First-principles data

Formula & Symmetry & Case & Functional & Result \\
\hline
Ca5Sn2As (calcium tin arsenide) & I4/mcm, no. 140 & - & DFT-r2SCAN & heat of formation -0.87 eV atom⁻¹ \\
clinopyroxene MgGeO3 & C2/c & Fe on Mg's site, site 4e at 0 0.09 0.25, in the growth that favours it most & r2SCAN with HSE06 band edges & E_form at the VBM (q = 0) 0.42 eV \\
orthorhombic FeSe2(010)/hexagonal AcBr3(11-20) heterointerface & - & - & r2SCAN+rVV10 with HSE06 band edges & band offset VBM(film) − VBM(substrate) 3.12 eV; band offset CBM(film) − CBM(substrate) -0.25 eV \\
Au2MnGe & Pmma & - & DFT-r2SCAN & Vzz(Au) 17.7 ×10²¹ V/m²; η of the EFG at Au 0.68; absolute value of the nuclear quadrupole coupling constant of gold 234 MHz; Au NQR frequency ν_NQR (highest line) 126 MHz \\